DFT results

Within r²SCAN+rVV10, tetragonal VTe (vanadium monotelluride) (P4/nmm, tetragonal) is found to have an E_form of -0.33 eV atom⁻¹. Within DFT-r2SCAN, Zr2GeN4 (Pmma) is found to have a ρ of 5.92 g/cm3, a signed distance to the hull of all other phases (positive above) of 29 meV atom⁻¹, an atomisation energy per atom of 6.15 eV atom⁻¹ and a density of states at the Fermi energy of 0.09 per eV per atom. Within r²SCAN+rVV10, triclinic V5Si4O13F2 (P1, triclinic) (remark: the magnetic order is undecided) is found to have a maximum local magnetic moment of 2.09 μB, a saturation magnetic polarisation Js of 0.13 T and an energy change from FM to the most stable non-FM ordering of -182 meV per magnetic atom. monoclinic cobalt titanium telluride (CoTi2Te5) (C2/m, monoclinic) was studied in r²SCAN+rVV10, where its theoretical VBM–CBM gap equals 0.00 eV.